Computed values

Within r²SCAN+rVV10, the reaction Hf-O + H2 → Hf-H + H-O of one molecule with one Hf-O bond in amorphous HfO2 (at one 1.91 Å bond picked for a low product, with the attacked Hf bonded to 6 O, and the leaving O to 2 Hf at an angle of 140° to the bond, in the product) (remark: a learned potential made the glass; the attacked bond doesn't fully break) is found to have a Hf–O distance (attacked atom to leaving atom) of 2.04 Å, a Hf(attacked)–H(attacking, from the molecule) distance of 2.02 Å, a distance between the molecule's attacking and transferred hydrogen atoms of 3.25 Å and an O···H distance (leaving atom to transferred atom) of 1.01 Å.

The reaction Hf-O + HF → Hf-F + H-O of one molecule with one Hf-O bond in amorphous phase of HfAl₂O₅ (at one 2.12 Å bond picked for a low transition state, with the attacked Hf bonded to 6 O, and the leaving O to 2 Al and 1 Hf at angles of 100° and 106° to the bond, in the product) was studied in r²SCAN+rVV10 (remark: a learned potential made the glass; the molecule falls apart with no barrier; the attacked bond doesn't fully break), where its Hf–O distance (attacked atom to leaving atom) equals 2.50 Å, its interatomic distance from the attacked Hf center to the F of the reacting molecule equals 2.04 Å, its separation of the migrating hydrogen from the molecule-derived fluorine equals 1.68 Å and its O···H distance (leaving atom to transferred atom) equals 0.99 Å.

The reaction Hf-O + HCl → Hf-Cl + H-O of one molecule with one Hf-O bond in amorphous HfSiO4 (at one 1.95 Å bond picked for a low product, with the attacked Hf bonded to 6 O, and the leaving O to 2 Hf at an angle of 107° to the bond, in the product) was studied in r²SCAN+rVV10 (remark: a learned potential made the glass; other bonds change too; the molecule splits at another bond first; the attacked bond doesn't fully break), where its Hf–O distance (attacked atom to leaving atom) equals 2.11 Å, its interatomic distance from the attacked Hf center to the Cl of the reacting molecule equals 2.54 Å, its separation of the migrating hydrogen from the molecule-derived chlorine equals 3.90 Å and its O···H distance (leaving atom to transferred atom) equals 0.97 Å.